DFT results

Calculations on Ag5 Cu1 Hg2 Pd8 (C2/m, #12) with r²SCAN yield a shear modulus of 38 GPa and a Young's modulus of 103 GPa.

With r²SCAN, we obtain for Ag9 Au17 Ca1 (Imm2, #44) a shear modulus of 21 GPa and a Young's modulus of 60 GPa.

Calculations on As1 N1 Sr2 Zn1 (P4/mmm, #123) with r²SCAN yield a shear modulus of 44 GPa and a Young's modulus of 107 GPa.

Calculations on BaSr4O5 (R3m) with r²SCAN yield a shear modulus of 48 GPa and a Young's modulus of 122 GPa.